Computed values

With MACE-MPA-0 (machine-learned potential), we obtain for InGaAlN<sub>3</sub> (Cm, no. 8) (57% unlike-species pairs, Cm ordering) a configurational energy relative to the ordered Cm structure containing 71% unlike pairs of 4.188 meV/atom.
With Stillinger-Weber (force field), we obtain for CdHgZnTe3 (Cm) (Cm order with 57% unlike pairs) a configurational energy relative to the ordered Cm structure containing 71% unlike pairs of -0.010 meV/atom.